According to MACE-MPA-0 (machine-learned potential), ScInO3 (R-3) (-1% biaxial strain in the (0001) plane) has an elastic strain energy of 2.541 meV atom⁻¹ and an avg. in-plane stress (+ = tension) of -3.042 GPa.